Computed values

At the r²SCAN+rVV10 level, the reaction [C2H4S2]H* + Hf(NMe2)4 → [C2H4S2]Hf(NMe2)3* + HNMe2 (Hf(NMe2)4 = tetrakis(dimethylamido)hafnium) at a full inhibitor layer of 1,2-ethanedithiol (bound by ethanedithiol + NH2* → C2H5S2* + NH3; 3.4 per nm²), less one molecule per cell, on amorphous Si3N4 with 4.3 NH2 and 4.3 NH per 100 Å² of surface (lateral cell area: 1.16 nm²) (remark: one patch of a glass that a learned potential made; the reference layer relaxed to a lower form; the slab has a lower form) shows a transition-state H–N distance (reacting atoms) of 1.55 angstrom, a transition-state Hf–S distance (reacting atoms) of 3.02 angstrom, a transition-state S–H distance (reacting atoms) of 1.49 angstrom and a transition-state Hf–N distance (reacting atoms) of 2.11 angstrom. At the r²SCAN+rVV10 level, the reaction O-H* + Hf(NMe2)4 → O-Hf(NMe2)3* + HNMe2 (Hf(NMe2)4 = tetrakis(dimethylamido)hafnium) at a full inhibitor layer of dichlorodimethylsilane (bound by SiMe2Cl2 + H* → SiC2H6Cl* + HCl; 3.3 per nm²) on amorphous HfO2 with 6.7 OH per 100 Å² of surface (lateral cell area: 1.19 nm²) (remark: one patch of a glass that a learned potential made) shows a transition-state H–N distance (reacting atoms) of 1.32 angstrom, a transition-state Hf–O distance (reacting atoms) of 3.55 angstrom, a transition-state O–H distance (reacting atoms) of 1.21 angstrom and a transition-state Hf–N distance (reacting atoms) of 2.21 angstrom.